Computed values

Compound  System  Method  Remark  Result
a-HfO2 (6.7 OH/nm²)  reaction [C4H9O3P]H* + HfCp(NMe2)3 → [C4H9O3P]Hf(C5H5)(NMe2)2* + HNMe2 (HfCp(NMe2)3 = (cyclopentadienyl)tris(dimethylamido)hafnium) at a full inhibitor layer of butylphosphonic acid (bound by BuPO3H2 + OH* → PC4H10O3* + H2O; 3.3 per nm²), less one molecule per cell,, simulation cell cross-section 1.19 nm²  rev-vdW-DF2//r2SCAN+rVV10  not checked against measurements; one patch of a glass that a learned potential made  reaction energy (from the separated reactants to the adsorbed products) -0.96 eV; reaction energy (from the separated reactants to the separated products) -0.98 eV
clean (0001) surface of ruthenium  reaction Mo(cht)(CO)3 → C10H7MoO3* + H* (by C-H scission; Mo(cht)(CO)3 = tricarbonyl(cycloheptatriene)molybdenum), simulation cell cross-section 1.01 nm²  optB88-vdW//r2SCAN+rVV10  not checked against measurements; other bonds change too  reaction energy (from the separated reactants to the adsorbed products, with the surface annealed) -3.91 eV